First-principles data

- ordered Mg0.75Zn0.25Te (P-43m), temperature: 900, bands: hse06, carriers: holes, doping: 19: r2SCAN's bands fitted to HSE06's (without spin-orbit coupling) electronic gap of the bands employed (HSE06 hybrid functional) 2.82 eV
- erbium bismuth oxide ErBiO3 (R3c): HSE06, on the structure from r2SCANh electronic contribution to the relative permittivity at the HSE06 level 4.52
- PbLa2Te4 (I-42d): AMSET without the carriers' screening of phonons (r2SCAN's bands fitted to HSE06's, with spin-orbit coupling) POP share of the total electron scattering rate at 300 K (pure crystal) 99 %, n-type power factor anisotropy at 300 K (AMSET, best-axis peak over worst-axis value at the same doping) 4.1, maximum n-type power factor along the best axis at 300 K (AMSET) 7.7 μW/(cm K²), electrical conductivity at an electron concentration of 10¹⁹ cm⁻³ and 300 K (AMSET) 42 S/cm, AMSET-calculated mobility at 300 K for an electron concentration of 10¹⁹ cm⁻³ 26 cm2/V·s
- ZrMoAl intermetallic (Imma): r2SCAN magnetic moment per atom 0.00 μB per atom